| formula | symmetry | system | theory | remark | result |
|---|---|---|---|---|---|
| 4H-SiC | - | P–vacancy defect pair (P_{Si}–V_{Si}), 4H polytype, charge -1, Cs symmetry, local vibrational mode: the 2nd highest of 2, mostly of atoms other than the defect's P, in a phonon gap | RPBE at r2SCAN's lattice | its lab check passed, but had no case like this | harmonic wavenumber ν̃ 720 cm⁻¹ |
| amorphous InZnO_x (In/Zn = 1/1) | - | O atom (bonded to 4 In; 3.17 Å from the defect) at an O vacancy holding one H (charge +1; as H on metal; the missing O was bonded to 3 In and 1 Zn; nearest metals Zn at 1.8 Å, In at 2.2 Å, In at 2.3 Å, In at 2.8 Å and In at 2.9 Å) | HSE06 on r2SCAN geometries | such values missed their lab check; a learned potential made the glass | ¹⁷O QCC (C_Q) -3.61 MHz |
| otherwise hydrogen-terminated Ge(001) 2x1 surface | - | reaction GeH3SiH3(g) → GeH2SiH3* + H* (dissociative adsorption) at the two atoms of one dimer (bare Ge and bare Ge), 2.56 nm² simulation cell | transition-state theory on HSE06-D3(BJ)//r2SCAN+rVV10 | r2SCAN+rVV10 missed its lab check on barriers | decadic logarithm of the rate per available site in 1/s, from the gas phase over the barrier, at 1 Torr and 300 °C 2.1; decadic logarithm of the rate per available site in 1/s, from the gas phase over the barrier, at 1 Torr and 400 °C 2.0; decadic logarithm of the rate per available site in 1/s, from the gas phase over the barrier, at 1 Torr and 500 °C 1.9; log10 of the rate constant in s⁻¹ from the adsorbed state at 300 °C 7.4; log10 of the rate constant in s⁻¹ from the adsorbed state at 400 °C 8.1; log10 of the rate constant in s⁻¹ from the adsorbed state at 500 °C 8.7 |
| reaction Ru(acac)2(CO)₂* → Ru(acac)(CO)₂* + acac* on Ru(0001) precovered with 4.4 C₂H₅ per nm² | - | 1.59 nm² cell, acac: acetylacetonate | r2SCAN+rVV10//rev-vdW-DF2 | the same calculation in rev-vdW-DF2 missed its lab check on clean surfaces' barriers; the layer rearranges into a higher form than its reference, and a lower one may exist; the search may have missed a lower arrangement of the layer; a lower path may have been missed | Ea from the adsorbed reactant 1.69 eV |
| the gas-phase protolysis SiHCl2CH3 + HCl → SiHCl3 + CH4 | - | - | ωB97M-V//ωB97X-D3(BJ) | - | ΔH of reaction at 298 K -80.0 kJ mol⁻¹; Gibbs free energy of reaction at 100 °C and 1 bar -74.3 kJ mol⁻¹; Gibbs free energy of reaction at 200 °C and 1 bar -72.5 kJ mol⁻¹; Gibbs free energy of reaction at 300 °C and 1 bar -70.6 kJ mol⁻¹; Gibbs free energy of reaction at 400 °C and 1 bar -68.4 kJ mol⁻¹ |
| mixed H/Cl-terminated Si(111) obtained by exchanging 5.2 H per nm² for Cl on the fully H-capped top Si atoms | - | one impact of a neutral 25 eV Ar atom, θ = 0° from the surface normal, impact parameter b = 1.16 Å (Cl, height 2.0 Å) and 1.16 Å (Si, depth 0.1 Å), T_slab = 0 K, depth = 0 at the topmost host atom, negative above | r2SCAN molecular dynamics | one trajectory, not a mean | ΔPE at 335.7 fs 9.47 eV; ΔPE at 376 fs 9.35 eV |
| Mn_4 on clean TiC(100) | - | no reaction with the surface | PBEsol | the same calculation in r2SCAN+rVV10 missed its lab check | energy change on going from the flat-lying to the heaped or upright form 1.75 eV |
| AlClI* → AlI* + Cl* step on a η2-CuAl(001) slab with Al/Cu termination, Miller indices referred to axes b < c < a | - | - | r2SCAN+rVV10//rev-vdW-DF2 | this method puts whole depositions too far uphill | reaction energy relative to isolated adsorbed species, without coadsorbate interactions 0.11 eV |
| product-side complex on the gas-phase ligand-exchange pathway from Ti(CH₃)₃F + Al(CH₃)₃ to Ti(CH₃)₄ + Al(CH₃)₂F | - | spin multiplicity 1 | ωB97X-D3(BJ) | - | Ti–F separation for the bond that undergoes scission in the reaction 1.96 angstrom; MBO of the Ti–F bond that breaks in the reaction 0.43; Al–C separation for the bond that undergoes scission in the reaction 2.05 angstrom; MBO of the Al–C bond that breaks in the reaction 0.72; Ti–C distance (bond formed in the reaction) 2.48 angstrom; Ti-C Mayer bond order (bond formed by the reaction) 0.40 |
| second transition state in the aqueous cleavage of the Zr-O bond of ZrF₃-OSi(OH)₃ (a cluster model of Zr silicate) by HF | - | 3 further explicit waters, etchant at 1 mol/L, a path on which the metal first binds the new group; at this point: H transfer | B3LYP-D4/C-PCM | - | Zr–O_LG distance (LG: leaving group) 2.217 angstrom; magnitude of the imaginary wavenumber 537 cm⁻¹ |
| α-Al₂O₃ | R3̄c, no. 167 | C–C defect pair (C_{Al}–C_{Al}), charge +3, spin 1/2, about C1 symmetry, nucleus: Al with 6 O at 1.83 to 2.00 Å, 1.89 Å from the atom with the most spin | PBEsol on HSE06 geometries | the isotropic part lacks core polarization | ²⁷Al isotropic hyperfine coupling constant -17.4 MHz; b(²⁷Al) = (A∥ − A_iso)/2 0.53 MHz |
| TiN(111) with NH adsorbed at 100% of the lattice positions that the next N atoms would occupy | - | Ti atom (in I3Ti; bonded to 3 I, and to 3 N of the surface) of the adsorbed product of the step N-H* + TiI4 → N-TiI3* + HI, adsorbate coverage of 1.08 per nm² | RPBE ΔSCF on r2SCAN+rVV10 geometries | its lab check passed, but had no case like this; an idealized termination; its calibration, in a metal, may not carry over; the product may have lower forms; less sure for a transition metal in a compound | EB(Ti 2p3/2) (EF = 0, calibrated to one experimental line) 455.34 eV |
| rock-salt MgO | - | native O interstitial (Oᵢ), N↑ − N↓ equivalent to 1 μB at q = +1 and 0 μB at q = 0 | HSE06 + one-dimensional multiphonon theory | from an extrapolated curve; other routes probably dominate; such values missed their lab check badly, and real capture can be far faster | σp(T = 300 K) for direct multiphonon capture of a hole at a defect of charge 0 4e-18 cm²; σp(T = 150 K) for direct multiphonon capture of a hole at a defect of charge 0 4.7e-18 cm²; σp(T = 450 K) for direct multiphonon capture of a hole at a defect of charge 0 4.3e-18 cm²; nonradiative hole capture coefficient at 300 K, direct multiphonon emission, for a centre initially in charge state 0 3.1e-11 cm³/s; local Arrhenius activation energy of the cross-section for capturing a hole at charge 0, near 300 K 0.00 eV |
| F/H-terminated GaN(101̄0) (F on every top Ga, H on every top N) in which 2.0 N nm⁻² have each been exchanged for 3 F | - | in-plane supercell area: 0.99 nm2 | rev-vdW-DF2//r2SCAN+rVV10 | a rebuilt layer, which a real surface needn't reach | vacuum level offset between the modified and unmodified surfaces (modified minus unmodified), referenced to the bulk-like region of the slab 0.81 eV |
| cubic GaAs | - | Si–vacancy defect pair (Si_{Ga}–V_{As}), charge +1, spin 1/2, about Cs symmetry, nucleus: As with 4 Ga at 2.44 to 2.50 Å, 6.13 Å from the atom with the most spin, mean of 2 alike | HSE06 | this charge is never the stable one; the isotropic part lacks core polarization; in a test radical the isotropic part was over 25% off the all-electron value | ⁷⁵As hyperfine principal component A1 (ordered by increasing magnitude) 55.1 MHz; principal HFCC A(⁷⁵As), intermediate in magnitude 56.5 MHz; ⁷⁵As A-tensor principal value A3 (ordered by increasing magnitude) 88.4 MHz |
| MoBr₃ adsorbed on the Si-terminated (101̄1) surface of hexagonal MoSi₂ | - | - | detailed balance with unit sticking on optB88-vdW//rev-vdW-DF2 | the same calculation in rev-vdW-DF2 missed its lab check on binding energies; the surface itself rearranges; some starts fell apart, so it may be short-lived | log10 of the desorption rate constant in s⁻¹ at 200 °C -22.8; log10 of the desorption rate constant in s⁻¹ at 300 °C -15.6; log10 of the desorption rate constant in s⁻¹ at 400 °C -10.5 |